At the r2SCAN level, HfVO₄ in #109 shows a magnetization M of 0.2 Bohr magnetons per atom.